DFT results

Q: What does r2SCAN+rVV10 give for CsPb3Br7 in C2/m?
A: The mean Bader basin volume (Cs) is 39.0 Å³, the mean Bader basin volume (Pb) is 25.2 Å³ and the mean Bader basin volume (Br) is 37.3 Å³.